Computed values

Task: estimate the DFT-r2SCAN result for Cu₂BaO₂ [I4₁/amd].
Answer: density 5.97 g/cm³, energy above competing phases -4 meV/atom and cohesive energy 4.58 eV/atom

Task: estimate the DFT-r2SCAN result for Sc₂N [Fd-3m].
Answer: density 3.62 g/cm³, energy above competing phases 46 meV/atom, cohesive energy 5.70 eV/atom and states at Fermi level 0.70 per eV per atom

Q: What does DFT-r2SCAN give for Ag₂Mg₃La [P6/mmm]?
A: The density is 5.11 g/cm³, the energy above competing phases is 0 meV/atom, the cohesive energy is 2.70 eV/atom and the states at Fermi level is 0.66 per eV per atom.

Q: What does DFT-r2SCAN give for double perovskite TaScBa₂O₆?
A: The density is 7.09 g/cm³, the energy above competing phases is -103 meV/atom and the cohesive energy is 6.81 eV/atom.

Task: estimate the DFT-r2SCAN result for Ca2BN [Cmcm].
Answer: density 2.63 g/cm³, energy above competing phases 293 meV/atom, cohesive energy 4.33 eV/atom and states at Fermi level 0.19 per eV per atom

Q: What does r2SCAN+rVV10 give for GaEu₂Si [Amm2]?
A: The density is 6.41 g/cm³, the energy above competing phases is 11 meV/atom, the cohesive energy is 3.79 eV/atom and the states at Fermi level is 0.93 per eV per atom.

Task: estimate the DFT-r2SCAN result for Ta₂Sc₂C₃ [R-3m].
Answer: density 8.55 g/cm³, energy above competing phases 25 meV/atom, cohesive energy 7.41 eV/atom and states at Fermi level 0.20 per eV per atom

Task: estimate the DFT-r2SCAN result for TlIn3Se4 [I422].
Answer: density 6.28 g/cm³, energy above competing phases 58 meV/atom and cohesive energy 3.04 eV/atom

Q: What does r2SCAN+U+rVV10 give for VSnO₄ [Cmmm]?
A: The density is 5.95 g/cm³ and the energy above competing phases is 26 meV/atom.

Q: What does r2SCAN+rVV10 give for Bi₃Ca₆O₂ [I4/mmm]?
A: The density is 5.27 g/cm³, the energy above competing phases is 84 meV/atom, the cohesive energy is 4.22 eV/atom and the states at Fermi level is 0.39 per eV per atom.

Task: estimate the r2SCAN+rVV10 result for ZrBa₂O₃ [Immm].
Answer: density 6.06 g/cm³, energy above competing phases 115 meV/atom, cohesive energy 6.10 eV/atom and states at Fermi level 0.13 per eV per atom

Q: What does DFT-r2SCAN give for Dy₅S₄ [R-3m]?
A: The density is 7.71 g/cm³ and the states at Fermi level is 0.51 per eV per atom.

Q: What does r2SCAN+rVV10 give for Al₈Sb₇N [F-43m]?
A: The density is 4.32 g/cm³, the energy above competing phases is 245 meV/atom, the cohesive energy is 3.57 eV/atom and the states at Fermi level is 0.18 per eV per atom.

Task: estimate the DFT-r2SCAN result for Mo₁₈Zr₁₈ON₁₇ [P4mm] (spin-restricted).
Answer: density 8.29 g/cm³, cohesive energy 6.65 eV/atom and states at Fermi level 0.375 per eV per atom

Q: What does r2SCAN+rVV10 give for magnesium orthotellurate [R3]?
A: The density is 4.72 g/cm³ and the cohesive energy is 4.89 eV/atom.
When Mg3TeO6 (rhombohedral Mg3TeO6 type, R-3) is measured, the density is 4.47 g/cm³ (X-ray density).

Q: What does DFT-r2SCAN give for SrCu3Al5 [Pnma]?
A: The density is 4.55 g/cm³, the energy above competing phases is 41 meV/atom, the cohesive energy is 3.79 eV/atom and the states at Fermi level is 0.29 per eV per atom.

Q: What does r2SCAN+U give for TiFeBiSrO₆ [R3]?
A: The density is 6.65 g/cm³ and the energy above competing phases is 21 meV/atom.

Task: estimate the DFT-r2SCAN result for TcW₈Sn₇O₃₂ [C2].
Answer: density 7.35 g/cm³, energy above competing phases 57 meV/atom and cohesive energy 5.80 eV/atom

Task: estimate the r2SCAN+rVV10 result for Ga₂CaTe₄ [Cccm].
Answer: density 5.26 g/cm³, energy above competing phases 22 meV/atom and cohesive energy 3.42 eV/atom

Task: estimate the DFT-r2SCAN result for monoclinic Nb₁₂O₂₉.
Answer: density 4.55 g/cm³, energy above competing phases -7 meV/atom, cohesive energy 6.77 eV/atom and states at Fermi level 0.16 per eV per atom

Task: estimate the DFT-PBEsol result for GaFe₃Si₂ [P6/mmm].
Answer: density 6.23 g/cm³, energy above competing phases 109 meV/atom and states at Fermi level 0.53 per eV per atom

Q: What does DFT-r2SCAN give for Cu₃Pd₂La₃ [Cmcm]?
A: The density is 7.52 g/cm³, the energy above competing phases is 29 meV/atom, the cohesive energy is 4.44 eV/atom and the states at Fermi level is 0.63 per eV per atom.

Q: What does DFT-r2SCAN give for Sn₃Ca₂O₈ [C2/m]?
A: The density is 5.20 g/cm³, the energy above competing phases is 16 meV/atom and the cohesive energy is 5.13 eV/atom.

Task: estimate the DFT-r2SCAN result for Li2PtSb [F-43m].
Answer: density 8.75 g/cm³, energy above competing phases -19 meV/atom, cohesive energy 3.58 eV/atom and states at Fermi level 0.30 per eV per atom

Q: What does r2SCAN+rVV10 give for RuNb₄Ta₄ [I4/mmm]?
A: The density is 12.81 g/cm³, the energy above competing phases is -5 meV/atom, the cohesive energy is 7.63 eV/atom and the states at Fermi level is 0.99 per eV per atom.

Task: estimate the DFT-r2SCAN result for Os₂Ta₃ [I4/mmm].
Answer: density 18.66 g/cm³, energy above competing phases 77 meV/atom, cohesive energy 8.33 eV/atom and states at Fermi level 0.70 per eV per atom

Q: What does DFT-r2SCAN give for magnesium carbodiimide [R-3m]?
A: The density is 2.46 g/cm³, the energy above competing phases is -317 meV/atom and the cohesive energy is 5.48 eV/atom.

Task: estimate the r2SCAN+rVV10 result for Sn₂Pb₂SbP₂ [R-3m].
Answer: density 7.53 g/cm³, cohesive energy 3.27 eV/atom and states at Fermi level 0.291 per eV per atom

Q: What does r2SCAN+rVV10 give for pyrite-type palladium diantimonide?
A: The density is 8.45 g/cm³, the energy above competing phases is -55 meV/atom, the cohesive energy is 3.67 eV/atom and the states at Fermi level is 0.29 per eV per atom.
As measured, it has a density of 8.625 g/cm³ (pyrite, 298 K).

Task: estimate the DFT-r2SCAN result for Sc36In18BN18 [P3m1] (no spin).
Answer: density 5.27 g/cm³, cohesive energy 5.07 eV/atom and states at Fermi level 0.75 per eV per atom

Task: estimate the r2SCAN+U result for Co₂K₆O₇ [P2₁/c].
Answer: density 2.84 g/cm³ and energy above competing phases -14 meV/atom

Task: estimate the r2SCAN+rVV10 result for Ga₄Bi₂S₉ [P2₁/m] (spin-restricted).
Answer: density 5.20 g/cm³ and cohesive energy 3.62 eV/atom